Simulation summary

| Formula | Case | Functional | Mean distance from F to 3 In neighbours (for the defect's F, 80-site cell, one k-point) [Å] |
|---|---|---|---|
| c-In2O3 | F in an interstitial position (F_{i}), C3 geometry, q = -1 | HSE06 at r2SCAN's lattice | 2.216 |